Computed values

| Crystal | Symmetry | System | Theory | Typical dNN(Ag–Ag) [Å] | Typical separation of Ag from its nearest Ni neighbour [Å] | Typical separation of Ag from its nearest Si neighbour [Å] | Typical dNN(Ni–Ni) [Å] | Typical separation of Ni from its nearest Si neighbour [Å] | Typical dNN(Si–Si) [Å] |
|---|---|---|---|---|---|---|---|---|---|
| nickel monosilicide | Pnma | randomly distributed substitutional Ag on Ni sites, 6% of Ni sites, equivalent to 3.1 per 100 total lattice sites | PBEsol | 4.18 | 2.68 | 2.41 | 2.64 | 2.27 | 2.64 |